Within r²SCAN, monoclinic ScCrO3 (#5) is found to have a volume per atom of 11 Å³ per atom.

spinel CdCr2S4 (Fd-3m) was studied in GGA-PBE, where its density equals 4.18 g/cm³, its energy relative to the most stable decomposition products equals -8 meV atom⁻¹ and its cohesive energy E_c equals 3.75 eV atom⁻¹. In the lab, it shows a density of 4.23 g/cm³ (spinel, experimental density).

Within HSEsol, trigonal LiTlSe2 (#164) is found to have a theoretical energy gap of 0.8 eV.

rhombohedral TlCrS2 (#160) was studied in r²SCAN (remark: the magnetic order is undecided), where its magnetization M equals 0.8 μB per atom. As measured, TlCrS2 (phase not stated) has a saturation moment per atom of 0.497 μB (powder, 3 K).

Within GGA-PBE, orthorhombic RbGa3S5 (#24) is found to have a magnetization M of 0.0 μB per atom.

Within an optimally tuned hybrid with spin-orbit coupling, cubic KTaF6 (#225) is found to have a theoretical energy gap of 12.9 eV.

cubic CsZnF3 (#221) (compare: structure) was studied in LDA against the same structure, where its LDA energy relative to the lower-energy structure reported for its trial equals 22 meV atom⁻¹.

Within GGA-PBE, tetragonal SrLa2Pt2 (#127) is found to have a magnetization M of 0.0 μB per atom.

monoclinic Ra2BiO3I (#4) was studied in HSE, where its theoretical energy gap equals 4.6 eV.

RhPtGa (Pnma) was studied in r²SCAN, where its density equals 14.26 g/cm³, its energy relative to the most stable decomposition products equals -11 meV atom⁻¹, its cohesive energy E_c equals 5.20 eV atom⁻¹ and its DOS(E_F) equals 0.70 per eV per atom.

Within r2SCAN+U, MnCrAsO6 (P42nm) is found to have a magnetization M of 0.0 μB per atom.

Fe2IrSi (F-43m) was studied in r²SCAN, where its formation energy from the elements equals -0.4 eV atom⁻¹.